Relaxed structures from a DFT study of these cases:
- Al on Ga's site with added H near the interface of amorphous SiO2 on β-Ga2O3(-201)
- Al on Ga's site near the interface of amorphous SiO2 on β-Ga2O3(-201)

They can include metastable forms and reference structures, such as a clean host or a free molecule. Learned potentials proposed many of the starting structures, and made any amorphous part.

A periodic cell (Ga60HO156Si33, charge +1), relaxed in r2SCAN:
250
Lattice="10.5862 0 0 0.3246 10.5813 0 0 0 27.0751" pbc="T T T"
Ga 4.098 6.848 0.292
Ga 8.003 0.605 0.374
Ga 10.273 2.896 0.636
Ga 1.764 4.773 0.683
O 9.792 1.114 0.851
O 3.516 5.179 0.853
O 5.823 7.185 0.898
O 8.054 9.407 0.903
O 1.431 3.042 1.136
O 8.972 6.536 1.054
O 2.074 0.343 1.228
Ga 6.377 8.851 1.306
O 10.767 8.884 1.271
O 6.966 1.645 1.441
O 3.041 8.012 1.387
O 4.134 2.392 1.489
O 6.305 4.486 1.466
O 5.144 10.127 1.532
O 9.091 3.853 1.604
O 0.847 5.97 1.716
Ga 4.566 4.106 2.214
Ga 0.164 0.089 2.28
Ga 5.33 1.225 2.348
Ga 7.453 3.252 2.321
Ga 6.589 6.12 2.324
Ga 9.039 8.461 2.266
Ga 2.486 2.103 2.407
Ga 1.481 7.562 2.419
Ga 3.528 9.624 2.413
Ga 9.702 5.463 2.537
O 7.202 8.004 2.976
O 0.795 1.532 3.339
O 1.708 9.331 3.335
O 9.538 10.054 3.269
O 2.996 3.684 3.409
O 5.085 5.693 3.39
O 10.036 7.286 3.419
O 3.492 0.759 3.47
O 5.805 2.89 3.479
O 7.957 5.313 3.456
O 6.364 0.114 3.658
O 8.529 2.295 3.706
O 4.532 8.56 3.686
O 10.712 4.397 3.779
O 2.315 6.562 3.8
Ga 8.043 0.602 4.155
Ga 10.235 2.691 4.214
Ga 1.857 4.835 4.204
Ga 4.046 6.89 4.252
Ga 6.197 9.05 4.251
Ga 1.535 9.445 5.225
Ga 3.408 0.954 5.309
Ga 5.614 3.084 5.28
Ga 7.77 5.235 5.289
Ga 9.937 7.33 5.278
O 5.09 1.42 5.897
O 7.297 3.577 5.939
O 9.451 5.665 5.921
O 1.021 7.793 5.863
O 3.204 9.861 5.864
O 0.047 0.065 6.035
O 7.898 0.705 6.049
O 6.576 6.424 6.018
O 8.72 8.52 5.978
O 2.245 2.157 6.099
O 10.062 2.854 6.12
O 4.445 4.26 6.074
O 1.706 4.922 6.084
O 3.843 7.043 6.102
O 6.006 9.176 6.081
Ga 8.289 2.379 7.031
Ga 10.597 4.582 7.014
Ga 9.391 10.022 7.032
Ga 6.08 0.358 7.135
Ga 0.702 1.57 7.12
Ga 2.922 3.668 7.116
Ga 5.034 5.807 7.079
Ga 2.091 6.693 7.081
Ga 7.185 7.948 7.078
Ga 4.228 8.811 7.116
O 9.49 1.272 8.127
O 3.266 5.41 8.114
O 0.536 6.09 8.103
O 5.444 7.547 8.094
O 2.689 8.205 8.12
O 7.616 9.687 8.077
O 4.857 10.349 8.132
O 6.781 1.886 8.167
O 1.065 3.328 8.18
O 1.704 0.494 8.345
O 8.924 4.069 8.314
O 6.059 4.719 8.303
O 8.24 6.864 8.273
O 10.413 8.959 8.252
O 3.918 2.607 8.389
Ga 9.945 7.282 8.826
Ga 1.517 9.392 8.871
Ga 3.386 0.934 8.999
Ga 5.597 3.055 8.984
Ga 7.614 5.316 8.969
H 9.434 3.939 9.136
Ga 9.356 1.284 9.986
Ga 3.132 5.519 9.971
Ga 5.245 7.675 9.959
Ga 7.417 9.796 9.951
Ga 1.028 3.36 10.077
O 6.981 8.064 10.404
O 9.149 10.193 10.406
O 4.829 5.957 10.467
O 0.436 1.722 10.595
O 2.678 3.861 10.627
O 2.005 6.747 10.736
O 9.805 7.269 10.678
O 4.161 8.919 10.677
O 1.308 9.402 10.702
O 5.969 0.355 10.806
O 3.152 1.135 10.81
O 5.627 3.234 10.836
O 7.643 5.204 10.81
O 10.318 4.508 10.85
O 8.318 2.264 11.278
Ga 7.957 7.034 11.644
Ga 10.219 9.141 11.625
Ga 0.474 6.14 11.661
Ga 2.675 8.348 11.743
Ga 5.712 4.913 11.838
Ga 1.49 0.673 11.936
Ga 6.43 1.815 11.974
Ga 8.744 4.108 12.025
Ga 4.662 10.434 11.964
Ga 3.555 2.781 12.052
O 8.642 8.629 12.476
O 6.357 6.463 12.648
O 10.373 0.143 12.653
O 2.939 9.977 12.704
O 4.775 1.567 12.8
O 0.695 7.837 12.815
O 1.929 2.287 12.941
O 4.182 4.41 12.867
O 8.972 5.921 12.95
Ga 9.123 1.374 13.006
O 1.398 5.115 12.969
O 3.643 7.254 12.971
O 6.982 3.683 13.171
O 5.701 9.35 13.173
O 7.468 0.717 13.348
O 9.691 3.078 13.36
Ga 3.057 5.682 13.612
Ga 7.473 9.485 13.571
Ga 5.359 7.623 13.72
Ga 0.846 3.516 13.759
Si 8.416 6.552 14.439
O 7.385 7.825 14.543
Si 0.562 7.863 14.453
Si 6.982 3.85 14.838
O 0.875 9.357 14.94
O 1.674 6.818 15.014
O 9.787 7.203 15.044
O 7.8 5.23 15.173
O 4.792 7.232 15.392
O 7.654 2.524 15.501
O 5.493 3.955 15.498
O 0.734 4.182 15.455
O 9.255 0.383 15.583
O 3.138 5.134 15.653
Si 1.505 5.483 15.962
Si 0.484 10.426 16.087
O 1.135 1.136 16.273
Si 8.096 1.243 16.38
O 3.224 2.765 16.408
Si 4.172 4.067 16.409
Si 4.825 8.024 16.76
O 3.88 9.367 16.835
O 6.849 0.324 16.864
O 6.354 8.467 17.137
Si 2.099 1.995 17.288
O 0.942 5.965 17.363
O 0.497 9.547 17.429
O 8.896 1.7 17.695
O 4.465 4.549 17.93
O 4.215 7.12 17.977
Si 6.735 9.78 17.992
O 2.991 1.048 18.218
O 8.077 4.127 18.156
O 1.273 2.954 18.306
Si 3.791 10.105 18.291
O 9.117 6.419 18.671
Si 8.428 2.712 18.849
Si 4.847 5.892 18.801
O 6.449 6.112 18.779
Si 10.737 6.275 18.751
O 5.349 10.131 18.815
Si 0.98 9.206 18.941
O 7.983 9.522 19.003
Si 7.877 5.452 19.074
O 2.571 9.428 19.143
O 0.719 7.661 19.302
O 7.053 2.182 19.536
Si 0.599 3.442 19.714
O 0.514 5.055 19.724
O 9.694 2.822 19.843
O 10.538 10.105 19.828
O 4.284 5.89 20.316
Si 8.989 9.796 20.257
O 7.877 4.968 20.617
Si 6.924 1.552 21.037
O 1.391 3.054 21.044
O 8.088 0.45 21.1
O 5.473 0.881 21.269
O 9.087 8.556 21.299
O 3.297 10.289 21.722
Si 4.373 5.591 21.927
Si 7.283 4.353 22
O 7.311 2.735 22.063
Si 4.123 0.82 22.159
O 3.53 2.303 22.175
O 5.72 4.726 22.152
Si 2.321 3.341 22.331
O 3.01 4.802 22.332
O 0.869 8.796 22.534
Si 9.808 8.664 22.755
Si 2.149 9.783 22.816
O 4.5 6.88 22.908
O 8.253 4.928 23.148
O 1.174 0.588 23.304
O 9.266 10.016 23.492
O 9.3 7.358 23.573
O 4.545 0.511 23.69
O 1.452 3.103 23.709
O 3.049 9.194 24.022
Si 8.252 6.224 24.115
O 6.714 6.635 24.254
Si 0.913 1.731 24.39
Si 5.203 7.179 24.371
Si 4.392 9.893 24.642
O 5.512 8.758 24.658
O 9.921 1.609 24.755
Si 8.989 0.25 24.885
O 8.71 5.795 25.593
O 4.26 6.669 25.571
O 7.672 0.732 25.663
O 1.664 1.439 25.818
O 9.913 9.699 25.91
O 4.075 10.472 26.126
O 0.233 7.225 26.312
O 1.795 9.382 26.337
Si 2.253 0.177 26.663
O 10.707 4.633 26.715
Si 0.364 8.78 26.687
Si 9.776 6.039 26.751

A periodic cell (Ga60HO156Si33, charge -1), relaxed in r2SCAN:
250
Lattice="10.5862 0 0 0.3246 10.5813 0 0 0 27.0751" pbc="T T T"
Ga 4.108 6.835 0.316
Ga 7.993 0.591 0.372
Ga 10.265 2.89 0.646
Ga 1.77 4.756 0.684
O 9.787 1.103 0.811
O 3.525 5.154 0.824
O 5.834 7.169 0.904
O 8.046 9.386 0.867
O 8.981 6.55 1.039
O 1.435 3.019 1.096
O 2.074 0.323 1.204
O 10.771 8.894 1.233
Ga 6.38 8.835 1.344
O 6.932 1.643 1.388
O 3.033 7.997 1.365
O 4.117 2.368 1.458
O 9.061 3.873 1.543
O 6.297 4.472 1.452
O 5.129 10.105 1.501
O 0.832 5.987 1.646
Ga 4.566 4.073 2.216
Ga 9.045 8.445 2.237
Ga 0.159 0.064 2.264
Ga 5.314 1.203 2.336
Ga 7.444 3.232 2.302
Ga 6.59 6.095 2.338
Ga 2.481 2.082 2.394
Ga 1.483 7.532 2.429
Ga 3.534 9.594 2.419
Ga 9.694 5.461 2.538
O 7.219 7.986 2.968
O 9.525 10.042 3.223
O 0.8 1.512 3.279
O 1.725 9.297 3.305
O 5.777 2.856 3.442
O 2.989 3.662 3.388
O 7.963 5.303 3.445
O 5.083 5.662 3.385
O 10.072 7.294 3.382
O 3.491 0.729 3.45
O 6.375 0.068 3.598
O 8.552 2.249 3.599
O 0.164 4.352 3.671
O 4.562 8.509 3.653
O 2.341 6.505 3.761
Ga 8.039 0.588 4.152
Ga 10.239 2.665 4.174
Ga 1.857 4.797 4.236
Ga 4.056 6.854 4.277
Ga 6.211 9.026 4.269
Ga 1.57 9.398 5.209
Ga 3.409 0.922 5.305
Ga 5.589 3.064 5.262
Ga 7.799 5.203 5.316
Ga 9.946 7.349 5.259
O 5.096 1.38 5.844
O 7.292 3.51 5.797
O 9.512 5.662 5.79
O 1.054 7.747 5.823
O 3.245 9.809 5.824
O 0.069 0.013 5.925
O 7.87 0.694 6.008
O 10.123 2.804 6.019
O 6.594 6.394 6.03
O 8.72 8.514 5.969
O 2.261 2.13 6.079
O 4.437 4.237 6.085
O 1.694 4.899 6.09
O 3.854 7.009 6.11
O 6.016 9.141 6.082
Ga 10.527 4.555 7.047
Ga 9.406 10.046 7.012
Ga 6.098 0.347 7.111
Ga 0.681 1.533 7.06
Ga 8.318 2.439 7.054
Ga 2.89 3.648 7.14
Ga 5.061 5.767 7.116
Ga 2.087 6.662 7.091
Ga 7.206 7.915 7.115
Ga 4.234 8.788 7.135
O 8.891 4.091 7.894
O 9.541 1.138 7.963
O 6.756 1.87 8.117
O 3.268 5.397 8.123
O 0.538 6.078 8.107
O 5.439 7.528 8.1
O 2.674 8.198 8.109
O 7.608 9.666 8.074
O 4.856 10.346 8.113
O 1.073 3.305 8.16
O 10.41 8.927 8.219
O 1.714 0.47 8.297
O 6.095 4.702 8.345
O 8.243 6.812 8.301
O 3.925 2.6 8.388
Ga 9.938 7.266 8.826
Ga 7.786 5.127 8.92
Ga 1.491 9.395 8.855
Ga 3.374 0.932 8.978
Ga 5.61 3.039 8.994
H 8.748 2.871 9.565
Ga 9.273 1.476 9.903
Ga 3.102 5.497 9.982
Ga 5.257 7.65 9.97
Ga 7.435 9.823 9.952
Ga 0.901 3.38 10.053
O 6.983 8.085 10.392
O 9.144 10.332 10.376
O 4.796 5.946 10.485
O 0.411 1.71 10.604
O 2.592 3.856 10.62
O 9.796 7.291 10.681
O 4.152 8.895 10.679
O 1.277 9.401 10.687
O 3.162 1.131 10.794
O 7.657 5.166 10.803
O 1.992 6.738 10.769
O 5.971 0.335 10.863
O 5.585 3.208 10.859
O 10.323 4.529 10.994
Ga 7.965 7.024 11.603
Ga 10.172 9.228 11.588
O 8.196 2.218 11.658
Ga 0.449 6.162 11.701
Ga 2.641 8.36 11.728
Ga 5.737 4.903 11.824
Ga 1.44 0.707 11.924
Ga 3.542 2.777 11.995
Ga 4.636 10.428 11.951
Ga 6.4 1.787 12.056
Ga 8.73 4.067 12.077
O 8.608 8.66 12.435
O 6.34 6.491 12.61
O 10.345 0.151 12.699
O 2.9 9.995 12.679
O 4.736 1.563 12.828
O 0.681 7.864 12.827
O 4.179 4.401 12.851
O 1.934 2.298 12.951
O 1.384 5.153 13.043
O 8.954 5.952 12.977
O 3.609 7.281 12.999
Ga 9.077 1.363 13.124
O 5.664 9.354 13.183
O 6.93 3.808 13.263
O 9.692 3.084 13.489
O 7.438 0.674 13.609
Ga 3.068 5.67 13.553
Ga 7.446 9.471 13.58
Ga 5.34 7.625 13.693
Ga 0.849 3.522 13.773
Si 8.424 6.591 14.449
O 7.369 7.835 14.548
Si 0.568 7.904 14.456
Si 6.991 3.938 14.898
O 0.902 9.394 14.96
O 1.662 6.873 15.065
O 9.78 7.276 15.058
O 7.833 5.298 15.257
O 4.809 7.268 15.399
O 0.78 4.187 15.496
O 9.294 0.441 15.623
O 7.657 2.606 15.572
O 5.514 4.035 15.592
O 3.153 5.188 15.699
Si 1.518 5.518 15.965
Si 0.513 10.461 16.095
O 1.174 1.16 16.306
Si 8.102 1.288 16.377
O 3.256 2.805 16.462
Si 4.172 4.129 16.454
Si 4.843 8.064 16.752
O 3.905 9.415 16.842
O 6.86 0.366 16.882
O 6.372 8.501 17.149
Si 2.121 2.032 17.314
O 0.949 5.978 17.386
O 0.516 9.58 17.444
O 8.891 1.723 17.72
O 4.447 4.598 17.991
O 4.236 7.179 17.993
Si 6.752 9.817 17.993
O 8.08 4.167 18.174
O 3.002 1.08 18.259
O 1.281 2.979 18.337
Si 3.811 10.139 18.3
O 9.125 6.457 18.695
Si 4.851 5.949 18.822
O 6.456 6.156 18.814
Si 10.747 6.304 18.757
O 5.368 10.164 18.829
Si 8.427 2.747 18.854
Si 1.001 9.231 18.944
O 8.001 9.552 19.006
Si 7.885 5.491 19.088
O 2.593 9.445 19.15
O 0.731 7.689 19.317
O 7.05 2.229 19.552
Si 0.595 3.476 19.728
O 0.512 5.089 19.75
O 10.564 10.132 19.842
O 9.688 2.86 19.858
O 4.289 5.956 20.341
Si 9.01 9.827 20.252
O 7.888 5.003 20.633
Si 6.94 1.58 21.042
O 8.11 0.485 21.093
O 1.379 3.087 21.065
O 5.495 0.897 21.279
O 9.098 8.581 21.29
O 3.316 10.308 21.706
Si 4.385 5.62 21.938
Si 7.294 4.377 22.009
O 3.541 2.327 22.143
O 7.322 2.758 22.076
Si 4.134 0.843 22.151
O 5.727 4.745 22.154
Si 2.332 3.361 22.334
O 3.024 4.821 22.339
O 0.885 8.812 22.521
Si 9.821 8.682 22.746
Si 2.164 9.802 22.8
O 4.515 6.9 22.922
O 8.265 4.943 23.159
O 1.19 0.612 23.272
O 9.277 10.036 23.47
O 9.317 7.37 23.555
O 4.539 0.548 23.686
O 1.48 3.113 23.716
O 3.068 9.21 23.997
Si 8.275 6.242 24.125
O 6.737 6.66 24.248
Si 0.931 1.734 24.385
Si 5.227 7.204 24.382
O 5.538 8.79 24.619
Si 4.406 9.912 24.63
O 9.938 1.614 24.732
Si 9.005 0.255 24.878
O 7.686 0.729 25.645
O 8.732 5.812 25.593
O 4.29 6.705 25.58
O 1.691 1.425 25.793
O 9.937 9.689 25.867
O 4.091 10.473 26.113
O 0.247 7.227 26.277
O 1.812 9.376 26.296
Si 2.267 0.165 26.657
O 10.72 4.627 26.686
Si 0.383 8.777 26.666
Si 9.808 6.038 26.761

A periodic cell (Ga60HO156Si33, charge +1), relaxed in r2SCAN:
250
Lattice="10.5862 0 0 0.3246 10.5813 0 0 0 27.0751" pbc="T T T"
Ga 4.136 6.84 0.294
Ga 8.028 0.597 0.366
Ga 10.304 2.89 0.615
Ga 1.802 4.761 0.664
O 9.818 1.109 0.83
O 3.554 5.167 0.839
O 5.861 7.178 0.899
O 8.085 9.398 0.892
O 9.007 6.531 1.034
O 1.461 3.033 1.118
O 2.101 0.332 1.221
Ga 6.412 8.844 1.316
O 10.796 8.886 1.255
O 6.983 1.637 1.422
O 3.079 8 1.385
O 4.151 2.383 1.477
O 6.331 4.478 1.456
O 5.17 10.115 1.518
O 9.113 3.855 1.562
O 0.882 5.968 1.678
Ga 4.593 4.093 2.212
Ga 0.192 0.083 2.261
Ga 5.35 1.216 2.335
Ga 7.482 3.243 2.293
Ga 6.623 6.109 2.32
Ga 9.075 8.462 2.261
Ga 2.509 2.097 2.403
Ga 1.517 7.541 2.411
Ga 3.566 9.608 2.411
Ga 9.739 5.453 2.507
O 7.242 8.001 2.975
O 0.827 1.522 3.314
O 1.752 9.309 3.318
O 9.564 10.06 3.256
O 3.021 3.676 3.409
O 8 5.315 3.438
O 5.122 5.678 3.388
O 10.096 7.28 3.389
O 3.522 0.745 3.464
O 5.819 2.874 3.46
O 6.388 0.105 3.64
O 8.565 2.3 3.658
O 0.164 4.389 3.74
O 4.579 8.547 3.694
O 2.351 6.542 3.794
Ga 8.06 0.621 4.132
Ga 10.27 2.685 4.188
Ga 1.882 4.819 4.229
Ga 4.082 6.872 4.253
Ga 6.245 9.044 4.264
Ga 9.995 7.282 5.245
Ga 1.607 9.401 5.197
Ga 3.453 0.937 5.303
Ga 5.625 3.072 5.263
Ga 7.813 5.2 5.271
O 5.13 1.405 5.902
O 7.309 3.547 5.886
O 9.49 5.638 5.905
O 1.064 7.769 5.863
O 8.767 8.471 5.921
O 3.262 9.837 5.859
O 0.126 0.035 5.98
O 7.929 0.715 6.021
O 6.613 6.384 6.013
O 2.295 2.136 6.09
O 10.129 2.804 6.068
O 4.468 4.24 6.091
O 1.707 4.912 6.101
O 3.884 7.022 6.104
O 6.086 9.168 6.104
Ga 9.469 10.011 6.894
Ga 0.735 1.559 7.085
Ga 8.345 2.438 7.053
Ga 2.927 3.656 7.121
Ga 10.542 4.536 7.098
Ga 5.078 5.774 7.094
Ga 2.116 6.658 7.073
Ga 7.253 7.873 7.056
Ga 4.279 8.794 7.102
Ga 6.128 0.371 7.156
O 7.761 9.636 7.98
O 9.529 1.196 8.063
O 3.293 5.405 8.116
O 0.567 6.072 8.149
O 5.486 7.541 8.069
O 2.731 8.187 8.128
O 4.906 10.339 8.145
O 6.825 1.862 8.209
O 1.125 3.305 8.154
O 8.986 3.923 8.188
O 10.429 8.945 8.218
O 1.737 0.486 8.331
O 6.106 4.713 8.348
O 8.268 6.805 8.302
O 3.944 2.6 8.407
Ga 9.96 7.277 8.822
Ga 1.531 9.386 8.819
Ga 7.798 5.127 8.888
H 8.189 9.729 8.856
Ga 3.411 0.927 8.997
Ga 5.622 3.05 8.992
Ga 9.256 1.335 9.89
Ga 5.233 7.734 9.895
Ga 0.911 3.417 10.014
Ga 3.081 5.55 9.954
O 9.058 10.194 10.289
O 6.968 8.067 10.396
O 4.766 6.037 10.462
O 0.332 1.77 10.562
O 2.575 3.91 10.618
O 9.77 7.342 10.701
O 4.196 8.974 10.706
O 1.296 9.439 10.667
O 3.117 1.175 10.814
O 7.634 5.178 10.783
O 1.98 6.8 10.752
O 5.56 3.27 10.862
O 10.32 4.587 10.916
O 5.899 0.46 11.008
Ga 7.41 9.732 10.979
O 8.267 2.258 11.29
Ga 7.918 6.961 11.598
Ga 10.211 9.15 11.572
Ga 0.465 6.184 11.687
Ga 2.687 8.397 11.693
Ga 5.636 4.975 11.777
Ga 1.421 0.714 11.865
Ga 8.753 4.102 11.948
Ga 3.453 2.852 12.029
Ga 6.321 1.978 12.148
Ga 4.581 10.54 12.067
O 8.431 8.827 12.367
O 10.302 0.15 12.598
O 6.33 6.472 12.654
O 2.865 10.018 12.698
O 4.134 4.471 12.847
O 0.584 7.875 12.83
O 4.642 1.671 12.908
O 1.837 2.318 12.912
O 8.933 5.992 12.949
Ga 9.082 1.414 12.952
O 1.374 5.172 13.011
O 3.594 7.316 12.981
O 6.928 3.645 13.202
O 5.709 9.398 13.223
O 7.445 0.744 13.43
O 9.634 3.118 13.356
Ga 3.034 5.731 13.63
Ga 5.312 7.653 13.681
Ga 0.793 3.561 13.752
Ga 7.451 9.54 13.822
Si 8.417 6.551 14.458
Si 0.54 7.886 14.469
O 7.416 7.845 14.576
Si 6.952 3.851 14.861
O 0.845 9.387 14.931
O 1.668 6.859 15.028
O 9.784 7.196 15.077
O 7.777 5.234 15.167
O 4.81 7.243 15.37
O 7.635 2.545 15.548
O 5.465 3.969 15.517
O 0.698 4.217 15.456
O 9.224 0.37 15.609
O 3.116 5.159 15.664
Si 1.483 5.51 15.965
Si 0.463 10.433 16.101
O 1.102 1.148 16.292
Si 8.081 1.252 16.403
O 3.186 2.782 16.404
Si 4.138 4.079 16.418
Si 4.824 8.023 16.748
O 6.829 0.317 16.85
O 3.882 9.367 16.823
O 6.353 8.467 17.13
Si 2.08 2.003 17.297
O 0.932 5.988 17.372
O 0.496 9.527 17.424
O 8.882 1.687 17.721
O 4.433 4.548 17.943
O 4.212 7.116 17.959
Si 6.727 9.777 17.995
O 2.99 1.049 18.202
O 8.093 4.133 18.151
O 1.263 2.957 18.324
Si 3.785 10.106 18.281
O 9.104 6.436 18.667
Si 4.838 5.894 18.799
O 6.441 6.103 18.757
Si 10.724 6.288 18.759
O 5.341 10.126 18.811
Si 8.423 2.722 18.862
Si 0.976 9.207 18.942
O 7.981 9.531 18.996
Si 7.873 5.457 19.067
O 2.568 9.427 19.132
O 0.71 7.668 19.32
O 7.04 2.206 19.539
Si 0.588 3.451 19.73
O 0.495 5.063 19.727
O 10.537 10.122 19.814
O 9.685 2.825 19.858
O 4.287 5.909 20.316
Si 8.991 9.808 20.252
O 7.87 4.974 20.608
Si 6.922 1.564 21.038
O 8.091 0.467 21.086
O 1.381 3.074 21.059
O 5.477 0.882 21.26
O 9.095 8.568 21.288
O 3.305 10.298 21.705
Si 4.38 5.603 21.928
Si 7.286 4.361 21.998
Si 4.125 0.832 22.148
O 3.538 2.317 22.144
O 7.313 2.743 22.065
O 5.723 4.732 22.147
Si 2.331 3.352 22.334
O 3.017 4.815 22.331
O 0.883 8.805 22.514
Si 9.823 8.673 22.745
Si 2.162 9.79 22.806
O 4.517 6.891 22.904
O 8.267 4.937 23.134
O 1.189 0.597 23.292
O 9.283 10.027 23.476
O 9.32 7.363 23.556
O 4.541 0.535 23.681
O 1.479 3.106 23.717
O 3.066 9.2 24.007
Si 8.275 6.23 24.107
O 6.738 6.646 24.245
Si 0.934 1.73 24.39
Si 5.229 7.194 24.364
O 5.538 8.777 24.623
Si 4.409 9.903 24.628
O 9.941 1.613 24.748
Si 9.012 0.251 24.877
O 8.742 5.793 25.576
O 4.293 6.689 25.568
O 7.694 0.724 25.653
O 1.687 1.429 25.812
O 9.948 9.695 25.886
O 4.101 10.471 26.116
O 0.26 7.225 26.288
O 1.827 9.373 26.327
Si 2.28 0.169 26.66
O 0.158 4.628 26.688
Si 9.813 6.033 26.735
Si 0.393 8.777 26.674
